Nb2WMoSe8 [P1] was studied in GFN1-xTB (tight binding), where its density of states within about 0.4 eV of the Fermi energy equals 0.614 states/eV per atom.
Within GGA-PBEsol, Ca2Mn2NP2 [C2/m] is found to have an elastic-constant Debye temperature TD of 497.1 K.
Within r2SCAN+rVV10, AgAsLi2S4(100) [I-42m] (5.5 Å film) is found to have a surface energy per unit area of 0.58 J m⁻².
Within MGGAC, a Cd dopant on an Y site (Cd_Y) in gamma-O7Si2Y2 [P21/c] (1 in 8) is found to have a total spin moment per cell of 1.009 μ_B and a largest local spin magnetic moment μ_spin of 0.179 μ_B.
An Al dopant on a Fe site (Al_Fe) in Co5Fe4 [I4/mmm] (1 in 12) was studied in GGA-PBEsol, where its substitution energy E_sub equals -0.96 eV.
Within SevenNet-0 (machine-learned potential), Ba2SrCaP2O [Immm] is found to have a compression modulus of 47 GPa.
Within HSE, an As dopant on a Ge site (As_Ge) in AuGeLa [P-6m2] (1 in 12) is found to have a substitution energy E_sub of -0.83 eV.
Pt5Ru [Amm2] was studied in SevenNet-0 (machine-learned potential), where its compression modulus equals 242 GPa.
A Zr dopant on a Ti site (Zr_Ti) (site 1 of 3) in HfN5Ti5 [C2/m] (20% Zr) was studied in r2SCAN+SOC, where its density of states within about 0.4 eV of the Fermi energy equals 0.424 states/eV per atom.
A neutral missing Se atom (v_Se) (site 3 of 3) in ordered PtS0.8Se1.2 [P-3m1] (60-atom cell) was studied in rVV10, where its density of states within about 0.4 eV of the Fermi energy equals 0.261 states/eV per atom.
A Ni dopant on an Al site (Ni_Al) in delafossite AgAlO2 [R-3m] (25% Ni) was studied in GGA-PBEsol, where its total spin moment per cell equals 1 μ_B and its largest local spin magnetic moment μ_spin equals 0.759 μ_B.
Nb8Fe2PdSb4 [C2] was studied in r²SCAN, where its density of states within about 0.4 eV of the Fermi energy equals 0.712 states/eV per atom.